crystal & symmetry & system & functional & remark & result \\
\hline
BuNH2 adsorbed on amorphous Si2N2O with 1.7 NH2, 3.4 OH and 3.4 NH per nm² & - & coverage 0.85 per nm², intact & r2SCAN+rVV10 & one small patch, and a learned potential made the glass; the surface is metastable, as it has a lower form & shortest hydrogen bond donated by surface O-H groups, H···N distance 1.44 Å; largest change in C-N bond length on adsorption 0.010 Å \\
one tungsten atom on an unsupported 1T-phase PtS$_2$ monolayer with one sulfur vacancy on the upper side & - & where the adatom comes to rest from above, 2D periodic sheet model with 47 atoms & HSE06+rVV10 on r2SCAN+rVV10 geometries & - & HOMO energy relative to the vacuum level on the atom's side -6.31 eV; E$_{LUMO}$ vs. vacuum level on the side with the atom -4.68 eV \\
Mo(CO)3(NH3)⁻ + CO⁺ ion-pair channel of gas-phase Mo(CO)4(NH3) under electron impact & - & - & r2SCAN-D4//ωB97X-D3(BJ) & not checked against measurements & reaction threshold energy from thermochemistry at 0 K 14.67 eV \\
Si(001)-2×1 with all other surface sites capped by H & - & band of the rock of BH2 bonded to Ge and Si (mixed with the twist of BH2 bonded to Ge and Si; one mode per cell) at the reacting site after the step B2H6(g) → BH3* + BH3(g) (at the two atoms of one dimer (bare Si and bare Ge)), lateral cell size 2.4 nm² & r2SCAN+rVV10 & the product may have lower forms & contribution of the assigned motion to the band 70 % \\
AlMe3 adsorbed on bare hexagonal La2O3(0001) & - & coverage 0.83 per nm², intact & rev-vdW-DF2//r2SCAN+rVV10 & not checked against measurements & ΔE$_{ads}$ relative to ½ Al2(CH3)6(g) -1.71 eV \\
polar orthorhombic (Pca21) HfO2 with Y on 6.25% of the cation sites and compensating vacancies on 1.56% of the O sites & - & (001) film at +2% biaxial strain, one quasi-random Hf30Y2O63 cell, single domain, axis 1 the long one and 3 along the polarization as counted from fluorite & r²SCAN & not checked against measurements & elastic constant C$_{11}$ 203 GPa; elastic constant C$_{22}$ 360 GPa; elastic constant C$_{33}$ 353 GPa; elastic constant C$_{23}$ 105 GPa; elastic constant C$_{13}$ 54 GPa; elastic constant C$_{12}$ 59 GPa \\
amorphous HfO$_2$ surface bearing 6.7 OH groups per nm² & - & bis(ethylcyclopentadienyl)ruthenium adsorbed, 1.19 nm² supercell, gas pressure 10 Pa & transition-state theory on rev-vdW-DF2//r2SCAN+rVV10 & not checked against measurements; crowded by its periodic images; one patch of a glass that a learned potential made & log10 of the equilibrium fractional coverage by the intact molecule at 250 °C, ignoring reactions -3.3 \\
V_O + H near the interface of a-Al$_2$O$_3$ on bixbyite In$_2$O$_3$(001) & - & in bixbyite In$_2$O$_3$, 4.7 Å from interface 1 & HISS & one site in one model; not checked against measurements & binding energy with respect to atomic H (positive = exothermic binding), q = +1 → +1 3.08 eV; BE w.r.t. free H atom (positive = bound, E$_F$ at bixbyite In$_2$O$_3$ CB edge) 2.92 eV \\
θ-aluminum oxide & C2/m, no. 12 & V$_{\mathrm{Al}}$–V$_{\mathrm{O}}$ complex, charge -2, spin 1/2, on the Al site with 4 O at a mean 1.77 Å and the O site with 3 Al at a mean 1.83 Å, about Cs symmetry, nucleus: O with 4 Al at 1.81 to 2.02 Å, 1.99 Å from the atom with the most spin & HSE & - & principal component of A(¹⁷O) with the smallest absolute value -84.0 MHz; ¹⁷O A-tensor eigenvalue of intermediate magnitude -84.1 MHz; ¹⁷O HFC principal value A$_{ii}$ (greatest in magnitude) -108 MHz; core-polarization contribution to the ¹⁷O isotropic hyperfine coupling constant 4.88 MHz \\
gaseous SnMe(OH)2 & - & name: dihydroxo(methyl)tin & ωB97M-V//ωB97X-D3(BJ) & - & Sn 5p character of the vertically ionized orbital 35 %; Sn 5s character of the vertically ionized orbital 23 %; O 2p character of the vertically ionized orbital 21 %; C 2p character of the vertically ionized orbital 12 %; contribution from outside the free atoms' occupied shells to the orbital emptied by vertical ionisation 5 %; root-mean-square orbital radius r$_{rms}$ of the electron removed by vertical ionization 1.9 Å \\
Al(acac)(CH$_3$)$_2$ adsorbate on the (211) facet of rhodium & - & acac: acetylacetonate & detailed balance with unit sticking on rev-vdW-DF2 & this method missed its lab check on binding energies; some starts fell apart, so it may be short-lived & log10 k$_{des}$(200 °C) in s⁻¹ -4.6; log10 k$_{des}$(300 °C) in s⁻¹ -0.5; log10 k$_{des}$(400 °C) in s⁻¹ 2.4 \\
BN & F-43m & Ge on B's site, charge +1, no free-carrier scattering, 1e20 defects/cm³ & HSE06 (partly with r2SCAN force constants) + T-matrix and Boltzmann transport & the same calculation in r2SCAN missed its lab check on dopants that give free carriers; from a small supercell, whose images affect the defect strongly & mode-averaged phonon scattering rate at 3 THz due solely to defect-induced mass disorder 0.66 ns⁻¹; mode-averaged phonon scattering rate at 4 THz due solely to defect-induced mass disorder 2.6 ns⁻¹; mode-averaged phonon scattering rate at 6 THz due solely to defect-induced mass disorder 31 ns⁻¹; mode-averaged phonon scattering rate at 8 THz due solely to defect-induced mass disorder 410 ns⁻¹; mode-averaged phonon scattering rate at 12 THz due solely to defect-induced mass disorder 110 ns⁻¹; mode-averaged phonon scattering rate at 16 THz due solely to defect-induced mass disorder 65 ns⁻¹ \\
gas-phase dissociative ionization e⁻ + TaCl4(SMe) → TaCl4⁺ + SMe + 2 e⁻ & - & - & ωB97M-V//ωB97X-D3(BJ) & not checked against measurements & reaction threshold energy from thermochemistry at 0 K 9.86 eV \\
YAl3N4 & Cm & Cu on Al's site, an ordered alloy, on the 2a site with 4 N neighbours at a mean 1.96 Å & r²SCAN & - & Q$_{Bader}$(Cu), q = +4 0.78 e; Q$_{Bader}$(Cu), q = +3 0.71 e; Q$_{Bader}$(Cu), q = -1 0.76 e; Q$_{Bader}$(Cu), q = -2 0.43 e \\
amorphous In-Ga-Zn oxide (In:Ga:Zn = 1:2:1) & - & O atom (of a hydroxyl; neighbours Ga at 2.03 Å (which has 5 O), Ga at 2.05 Å (5 O), Zn at 2.22 Å (5 O); H at 0.981 Å; 0.98 Å from the defect) at interstitial H (charge +1; as a hydroxyl; nearest metals Ga at 2.4 Å, Ga at 2.4 Å, Zn at 2.4 Å, Ga at 2.7 Å and Zn at 2.9 Å) & HSE06 ΔSCF on r2SCAN geometries & a learned potential made the glass; without the cell's charged background, about 0.2 eV higher per unit of positive charge & O 1s core-level binding energy shift relative to the O average in the defect-free film 1.00 eV \\
substitutional antimony impurity on a host site 0.7 Å below the stepped (211) face of iridium & - & Sb shifts off the site during geometry optimization & rev-vdW-DF2 & this method missed its lab check on pure metals; metastable, as the impurity lies lower away from the site & ΔE for host + SbH$_3$(g) → host with Sb in place of one Ir + 3/2 H$_2$(g) + Ir(s) -2.64 eV; segregation energy relative to the equivalent site 4.6 Å below the surface (negative if this site is favored) -2.62 eV \\
lone Mo ad-atom on Ta(110) & - & - & r2SCAN+rVV10 & - & distance to the closest Ta atom at the energetically most favorable site 2.47 Å; adatom z coordinate at its ground-state site, with the clean surface's topmost atom at z = 0 1.68 Å; Bader charge at the lowest-energy site -0.53 e; adatom spin moment magnitude (Hirshfeld) at the preferred adsorption site 0.00 μB \\
H⁻ + CHF$_2$CF⁺ ion-pair channel of gas-phase CHF$_2$CHF under electron impact & - & parent molecule: 1,2,2-trifluoroethyl radical & CCSD(T)//ωB97X-D3(BJ) & not checked against measurements & reaction threshold energy from thermochemistry at 0 K 13.40 eV \\
gas-phase dissociative ionization e⁻ + TiEtCl → TiEt + Cl⁺ + 2 e⁻ & - & - & ωB97M-V//ωB97X-D3(BJ) & not checked against measurements & reaction threshold energy from thermochemistry at 0 K 18.05 eV \\
elementary step CH$_3$O* + * → HCHO* + H* on Mo(111) & - & - & RPBE//rev-vdW-DF2 & not checked against measurements & ΔE$_r$ (each adsorbed species calculated separately) -0.02 eV \\
a-InZnO (In:Zn = 1:1) & - & O atom (bonded to 3 In and 1 Zn; to 2 In and 1 Zn without the defect; 3.03 Å from the defect) at interstitial H (charge -1; as a hydroxyl; nearest metals In at 2.6 Å, In at 2.6 Å, Zn at 2.7 Å, In at 2.7 Å and In at 2.9 Å) & r²SCAN & such values missed their lab check; a learned potential made the glass; it may ionize in a larger cell; metals trap two of the electrons, and in HSE06 such forms are almost never as stable as charge +1 & ¹⁷O QCC (C_Q) 1.82 MHz; electric field gradient asymmetry parameter 0.41 \\
bare rutile SnO2(110) & - & ordered monolayer of the phosphonic acid C18H39O3P (R-PO(OH)2 → RPO3H* + H*, R = octadecyl, H* on a surface anion), 4.66 molecules per square nanometre, with 2 in the computational cell & rev-vdW-DF2 & not checked against measurements; sensitive to the slab's thickness; not every molecule is bonded to the surface; protons moved, so the layer isn't quite the equation's product & reaction energy per molecule relative to the uncoated surface and gas-phase molecules (negative = favorable) -3.99 eV; reaction energy per unit area relative to the uncoated surface and gas-phase molecules (negative = favorable) -18.6 eV/nm² \\
Ge(110) with a single hydrogen atom chemisorbed on each first-layer germanium atom & - & etch step (*Ge)(*GeH)2GeH + MeOH(g) → (*Ge)(*GeH)2Ge(OCH3) + H2(g) (MeOH replacing H), periodic slab with a lateral area of 1.36 nm² & HSE06-D3(BJ)//r2SCAN+rVV10 with a ωB97M-V cluster correction & not checked against measurements & binding energy of the reactant to the surface (negative if bound) -0.22 eV; ΔE (separated reactants → separated products) -0.08 eV; E(adsorbed products) − E(separated reactants) -0.13 eV; desorption energy of the gas-phase product 0.05 eV \\
a parallel bilayer of SnSe2 on ZrSe2 in AbC BcA stacking & - & sites lettered from the bottom, anions in capitals, strained to a common lattice & LDA & not checked against measurements & E$_v$ vs. top-surface vacuum level -5.843 eV; conduction band edge E$_c$ relative to the vacuum level on the upper side -5.625 eV \\
scandium trialuminide & Pm-3m, no. 221 & Cl$_{\mathrm{i}}$ & LAK + defect scattering theory & not checked against measurements; a host atom left its site as it relaxed & dρ_0/dc (c → 0) 24.0 μΩ cm per at.% \\
CH$_3$F on the Ni/Si-terminated NiSi(010) surface (b < a < c setting) & - & - & optB88-vdW//rev-vdW-DF2 & the same calculation in rev-vdW-DF2 missed its lab check on binding energies & adsorption Gibbs free energy ΔG$_{ads}$(T, p) at T = 200 °C and p = 10 Pa, harmonic approximation 0.72 eV; adsorption Gibbs free energy ΔG$_{ads}$(T, p) at T = 300 °C and p = 10 Pa, harmonic approximation 0.91 eV; adsorption Gibbs free energy ΔG$_{ads}$(T, p) at T = 400 °C and p = 10 Pa, harmonic approximation 1.10 eV \\
Cu$_2$O(100) with 5.6×10¹⁴ cm⁻² bridging OH (copper native oxide model) & - & reaction [C2H3O2]* + MoCl5 → Cl* + [C2H3O2]MoCl4* at a full inhibitor layer of acetic acid (bound by AcOH + OH* → C2H3O2* + H2O; 5.6 per nm²), 1.43 nm² supercell, gas pressure 10 Pa & transition-state theory on rev-vdW-DF2//r2SCAN+rVV10 & not checked against measurements; from a constrained structure, not a true saddle; its electronic state is in doubt; the product can fall back, so it assumes a further step that takes 1 s; the top may be a constrained point on the way into the layer; with estimated vibrations & log10 of the net rate per site in s⁻¹ at 250 °C, ignoring competing reactions -9.0; log10 of the net rate per site in s⁻¹ at 400 °C, ignoring competing reactions -9.9; log10 of the net rate per site in s⁻¹ at 550 °C, ignoring competing reactions -10.5 \\
amorphous In-Ga oxide (In:Ga = 1:1) & - & O atom (bonded to 3 Ga; 3.34 Å from the defect) at an O vacancy holding two H (charge +2; as one H on metal and a hydroxyl; the missing O was bonded to 1 In and 2 Ga; nearest metals In at 2.0 Å, Ga at 2.2 Å, Ga at 2.2 Å, Ga at 3.2 Å and In at 3.3 Å) & LAK on r2SCAN geometries & such values missed their lab check; a learned potential made the glass; the structure isn't a minimum in HSE06 & ¹⁷O QCC (C_Q) 5.58 MHz \\
Co(CO)$_3$ + H$_2$ → CoH$_2$(CO)$_3$ (gas phase, oxidative addition) & - & - & PBE0-D3(BJ)//ωB97X-D3(BJ) & the same calculation in ωB97M-V missed its lab check on activation energies; a lower saddle may exist & transition-state enthalpy at 298 K (relative to the separated reactants, doublet path, step 2 of 2) 32.4 kJ/mol \\
amorphous In-Ga-Zn oxide (In:Ga:Zn = 1:1:2) & - & Zn atom (bonded to 4 O at 1.94 to 2.02 Å) (the lower in coupling of 2 such), defect-free, quenched sample 1 & r²SCAN & such values missed their lab check; a learned potential made the glass & electric quadrupole interaction constant C_Q(⁶⁷Zn) -10.7 MHz; electric field gradient asymmetry parameter 0.74 \\
chlorine-on-oxygen substitutional defect in amorphous indium-gallium-zinc oxide (In:Ga:Zn molar ratio of 2:1:2) & - & charge +1, as a chloride ion, with Cl bonded to Zn at 2.52 Å, In at 2.58 Å, Zn at 2.74 Å, In at 2.74 Å & r²SCAN & a learned potential made the glass & highest harmonic LVM wavenumber of the defect in a rigid host 240 cm-1; net charge on that Cl (Bader partitioning) -0.65 e \\
bare Ru(0001) & - & reaction [C2F3O2]* + Ru(tmm)(CO)3 → [C2F3O2]Ru(tmm)(CO)2* + CO (Ru(tmm)(CO)3 = tricarbonyl(trimethylenemethane)ruthenium) at a full inhibitor layer of CF3COOH (bound by CF3COOH → C2O2F3* + ½ H2; 6.3 per nm²), less one molecule per cell,, 1.57 nm² cell & r2SCAN+rVV10 & not checked against measurements; the separated products may be too high & ΔE$_{rxn}$ (separated reactants → separated products) 2.28 eV \\